clean Ir(100) surface after uptake of 3.4 Cl atoms/nm², reaction Cl(g) → Cl(surface), cell area 1.18 nm² by r²SCAN+rVV10 (remark: this method missed its lab check) => mean reaction energy (from zero up to this coverage) -3.65 eV
α-quartz SiO2(10-10) with 7.6 vicinal silanols per nm², after adsorbing 1.5 HCl per nm², reaction HCl(g) → HCl(surface, split or whole), cell area 1.31 nm² by (RPA+rSE)@PBEsol//r²SCAN+rVV10 (remark: not checked against measurements) => mean reaction energy (from zero up to this coverage) -0.32 eV
initially bare Ag(111), after adsorbing 10.4 S per nm², reaction H2S(g) → S(surface) + H2(g), 0.86 nm² cell by rev-vdW-DF2//r²SCAN+rVV10 (remark: r2SCAN+rVV10 missed its lab check; a rebuilt layer, which a real surface needn't reach) => mean reaction energy (from zero up to this coverage) -0.30 eV
Cl-capped Ge(100)-(2×1) dimer surface, one Cl per dimer atom, after F substitution of 3.1 Cl per square nanometre, reaction Cl(surface) + HF(g) → F(surface) + HCl(g), cell area 1.28 nm² by RPBE//r²SCAN+rVV10 (remark: r2SCAN+rVV10 missed its lab check on metals) => mean reaction energy (from zero up to this coverage) 0.24 eV, mean reaction energy (from 1.6 per nm² up to this coverage) 0.24 eV
F-terminated bixbyite Y2O3(111) (fluorinated, 3.1 bridging F nm⁻²) with an additional 2.1 HF nm⁻² adsorbed, reaction HF(g) → HF(surface, split or whole), cell area 1.94 nm² by rev-vdW-DF2//r²SCAN+rVV10 (remark: not checked against measurements) => mean reaction energy (from zero up to this coverage) -2.18 eV, mean reaction energy (from 1.0 per nm² up to this coverage) -2.15 eV
clean Ru(10-10) surface after uptake of 2.2 H atoms/nm², reaction 1/2 H2(g) → H(surface), cell area 0.92 nm² by rev-vdW-DF2//r²SCAN+rVV10 (remark: r2SCAN+rVV10 missed its lab check; its electronic state is in doubt; r2SCAN+rVV10's magnetism here may be an artefact) => mean reaction energy (from zero up to this coverage) -0.55 eV, mean reaction energy (from 1.1 per nm² up to this coverage) -0.56 eV
β-Si3N4(0001) with 6.0 OH and 6.0 NH per nm², in which Br has replaced 2.0 OH per nm², reaction OH(surface) + HBr(g) → Br(surface) + H2O(g), cell area 1.50 nm² by HSE06//r²SCAN+rVV10 (remark: not checked against measurements; the starting surface has a lower form) => mean reaction energy (from zero up to this coverage) 0.36 eV, mean reaction energy (from 0.7 per nm² up to this coverage) 0.33 eV
GaN(10-10) with one OH on each top Ga and one H on each top N, after adsorption of 8.1 HCl per nm², reaction HCl(g) → HCl(surface, split or whole), cell area 0.99 nm² by rev-vdW-DF2//r²SCAN+rVV10 (remark: not checked against measurements; a rebuilt layer, which a real surface needn't reach) => mean reaction energy (from zero up to this coverage) -1.01 eV, mean reaction energy (from 6.1 per nm² up to this coverage) -1.05 eV
otherwise clean (10-10) surface of wurtzite ZnO at an adsorbed hydrogen coverage of 11.9 atoms nm⁻², reaction 1/2 H2(g) → H(surface), cell area 1.34 nm² by RPBE//r²SCAN+rVV10 (remark: not checked against measurements; a rebuilt layer, which a real surface needn't reach) => mean reaction energy (from zero up to this coverage) -0.24 eV, mean reaction energy (from 8.9 per nm² up to this coverage) -0.33 eV
Br-substituted rutile SnO2(110) (initially bare, 0.8 O/nm² replaced, 2 Br per O), reaction O(surface) + Br2(g) → 2 Br(surface) + 1/2 O2(g), cell area 1.29 nm² by RPBE//r²SCAN+rVV10 (remark: not checked against measurements; sensitive to the slab's thickness) => mean reaction energy (from zero up to this coverage) -0.12 eV
reconstructed C54 TiSi2(001) slab with 3.8 F per nm² adsorbed, reaction F(g) → F(surface), cell area 1.57 nm² by r²SCAN+rVV10 (remark: not checked against measurements; a rebuilt layer, which a real surface needn't reach) => mean reaction energy (from zero up to this coverage) -5.46 eV
clean Al(100) surface after uptake of 6.3 Br atoms/nm², reaction HBr(g) → Br(surface) + 1/2 H2(g), cell area 1.27 nm² by r²SCAN+rVV10 (remark: this method missed its lab check; a rebuilt layer, which a real surface needn't reach) => mean reaction energy (from zero up to this coverage) -1.51 eV
bare 2×2-reconstructed Si(111) containing adatoms and rest atoms, following iodine adsorption to 2.6 × 10¹⁴ cm⁻², reaction I(g) → I(surface), cell area 1.53 nm² by rev-vdW-DF2//r²SCAN+rVV10 (remark: r2SCAN+rVV10 missed its lab check on metals; a rebuilt layer, which a real surface needn't reach) => mean reaction energy (from zero up to this coverage) -3.01 eV
AlN(10-10) with OH singly capping each uppermost Al and H singly capping each uppermost N, 1.1 OH per nm² of which are substituted by Br, reaction OH(surface) + 1/2 Br2(g) → Br(surface) + 1/2 O2(g) + 1/2 H2(g), cell area 0.93 nm² by r²SCAN+rVV10 (remark: not checked against measurements; the starting surface has a lower form) => mean reaction energy (from zero up to this coverage) 1.78 eV
Cl/InP(110) with 2.7 Cl atoms nm⁻² adsorbed on the originally clean surface, reaction HCl(g) → Cl(surface) + 1/2 H2(g), cell area 1.47 nm² by rev-vdW-DF2//r²SCAN+rVV10 (remark: r2SCAN+rVV10 missed its lab check on metals; a rebuilt layer, which a real surface needn't reach) => mean reaction energy (from zero up to this coverage) -1.01 eV
rearranged form of hydroxylated tetragonal SrTiO3(001), SrO-ended, with OH that bridge two Sr and lattice OH, after replacing 0.8 OH per nm² by F, reaction OH(surface) + HF(g) → F(surface) + H2O(g), 1.21 nm² cell by RPA@PBEsol//r²SCAN+rVV10 (remark: not checked against measurements) => mean reaction energy (from zero up to this coverage) -0.77 eV